Calculated properties

SevenNet-l3i5 (machine-learned potential) predicts that Ga4IrRu3 (space group R-3m, #166) has a mean atomic volume of 14.0 Å³ per atom.
r²SCAN predicts that Zr4ZnCd (space group P4/nmm) has a density of states N(E) averaged over approximately E_F ± 0.4 eV of 0.883 states/eV per atom.